Calculated properties

clean α-Al2O3(0001) surface, ordered monolayer of the phosphonic acid C12H24F3O3P (R-PO(OH)2 → RPO3H* + H*, R = 12,12,12-trifluorododecyl, H* on a surface anion) by r²SCAN+rVV10 on rev-vdW-DF2 geometries (remark: this kind of calculation missed its lab check; at one density or more, includes a rearrangement of the surface; at one density or more, protons moved, so the layer isn't quite the equation's product) => grafting density giving the lowest per-molecule energy (of 2.56, 3.41 and 3.83) 2.56 molecules/nm²
bare Ru(0001), ordered monolayer of the phosphonic acid C10H6F17O3P (R-PO(OH)2 → RPO3* + H2, R = 1H,1H,2H,2H-perfluorodecyl) by BEEF-vdW on rev-vdW-DF2 geometries (remark: this kind of calculation missed its lab check) => grafting density giving the lowest per-molecule energy (of 2.27, 2.65 and 3.17) 3.17 molecules/nm²
clean copper (100) surface, ordered monolayer of the alkyne C10H18 (R-C≡CH → RCC* + ½ H2, R = octyl) by r²SCAN+rVV10 on rev-vdW-DF2 geometries (remark: this kind of calculation missed its lab check) => grafting density giving the lowest per-molecule energy (of 3.94, 4.51 and 5.26) 3.94 molecules/nm²
(101)-oriented α-cristobalite SiO2 with 4.9 × 10¹⁴ single ≡Si-OH groups per cm², ordered monolayer of the silanetriol C11H26O4Si (O-H* + R-Si(OH)3 → O-Si(OH)2R* + H2O, R = 11-hydroxyundecyl) by r²SCAN+rVV10 on rev-vdW-DF2 geometries (remark: this kind of calculation missed its lab check; the silanes aren't cross-linked) => energetically most favourable coverage on a per-molecule basis, of 2.45 and 4.9 4.90 molecules/nm²
H-terminated Si(111) (one H per surface Si atom), ordered monolayer of the alkene C12H7F17 (Si-H* + R-CH=CH2 → Si-CH2CH2R*, R = 1H,1H,2H,2H-perfluorodecyl) by r²SCAN+rVV10 on rev-vdW-DF2 geometries (remark: this kind of calculation missed its lab check) => grafting density giving the lowest per-molecule energy (of 2.23, 2.61 and 3.13) 3.13 molecules/nm²
adsorbate-free monoclinic HfO2(-111) surface, ordered monolayer of the carboxylic acid C12H22O2 (R-COOH → RCOO* + H*, R = undec-10-enyl, H* on a surface anion) by optB88-vdW on rev-vdW-DF2 geometries (remark: this kind of calculation missed its lab check) => energetically most favourable coverage on a per-molecule basis, of 2.29 and 4.58 2.29 molecules/nm²
bare wurtzite ZnO(10-10), ordered monolayer of the phosphonic acid C8H19O3P (R-PO(OH)2 → RPO3H* + H*, R = octyl, H* on a surface anion) by r²SCAN+rVV10 on rev-vdW-DF2 geometries (remark: this kind of calculation missed its lab check; at one density or more, a proton has passed between the heads, so the equation gives their average form; at one density or more, protons moved, so the layer isn't quite the equation's product) => grafting density giving the lowest per-molecule energy (of 2.39, 2.98 and 3.98) 2.98 molecules/nm²
adsorbate-free monoclinic WO3(001) surface, ordered monolayer of the thiol C18H38S (R-SH → RS* + H*, R = octadecyl, H* on a surface anion) by rev-vdW-DF2 (remark: this kind of calculation missed its lab check; at one density or more, protons moved, so the layer isn't quite the equation's product) => energetically most favourable coverage on a per-molecule basis, of 1.84 and 3.69 3.69 molecules/nm²
adsorbate-free monoclinic ZrO2(-111) surface, ordered monolayer of the thiol C6H6S (R-SH → RS* + H*, R = phenyl, H* on a surface anion) by rev-vdW-DF2 (remark: this kind of calculation missed its lab check; at one density or more, protons moved, so the layer isn't quite the equation's product) => energetically most favourable coverage on a per-molecule basis, of 2.25 and 4.51 2.25 molecules/nm²
bare anatase TiO2(101), ordered monolayer of the thiol C11H24OS (R-SH → RS* + H*, R = 11-hydroxyundecyl, H* on a surface anion) by optB88-vdW on rev-vdW-DF2 geometries (remark: this kind of calculation missed its lab check; at one density or more, protons moved, so the layer isn't quite the equation's product) => grafting density giving the lowest per-molecule energy (of 2.58, 3.45 and 5.17) 2.58 molecules/nm²
clean molybdenum (110) surface, ordered monolayer of the amine C4H11N (R-NH2 → RNH2*, R = butyl) by rev-vdW-DF2 (remark: this kind of calculation missed its lab check) => grafting density giving the lowest per-molecule energy (of 3.58, 4.09 and 4.77) 3.58 molecules/nm²
clean tungsten (110) surface, ordered monolayer of the carboxylic acid C9H18O2 (R-COOH → RCOO* + ½ H2, R = octyl) by r²SCAN+rVV10 on rev-vdW-DF2 geometries (remark: this kind of calculation missed its lab check; at one density or more, a carboxylate has bent over, and binds through its carbon too) => grafting density giving the lowest per-molecule energy (of 3.54, 4.04 and 4.72) 3.54 molecules/nm²
bare (100) surface of TiN, ordered monolayer of the thiol C12H26S (R-SH → RS* + ½ H2, R = dodecyl) by r²SCAN+rVV10 on rev-vdW-DF2 geometries (remark: this kind of calculation missed its lab check) => grafting density giving the lowest per-molecule energy (of 3.2, 3.74 and 4.48) 4.48 molecules/nm²
clean cobalt (0001) surface, ordered monolayer of the phosphonic acid C8H19O3P (R-PO(OH)2 → RPO3* + H2, R = octyl) by rev-vdW-DF2 (remark: this kind of calculation missed its lab check) => grafting density giving the lowest per-molecule energy (of 3.17, 3.81 and 4.76) 4.76 molecules/nm²
bare (111) surface of Cu2O, ordered monolayer of the carboxylic acid C9H18O2 (R-COOH → RCOO* + H*, R = octyl, H* on a surface anion) by rev-vdW-DF2 (remark: this kind of calculation missed its lab check; a non-stoichiometric surface may be more stable; at one density or more, not every molecule is bonded to the surface; at one density or more, protons moved, so the layer isn't quite the equation's product; at one density or more, includes a rearrangement of the surface) => energetically most favourable coverage on a per-molecule basis, of 3.23 and 4.84 3.23 molecules/nm²
bare Au(111), ordered monolayer of the thiol C8H18S (R-SH → RS* + ½ H2, R = octyl) by r²SCAN+rVV10 on rev-vdW-DF2 geometries (remark: this kind of calculation missed its lab check; without the metal adatoms that real thiolates bind; without the herringbone reconstruction) => grafting density giving the lowest per-molecule energy (of 3.92, 4.58 and 5.49) 4.58 molecules/nm²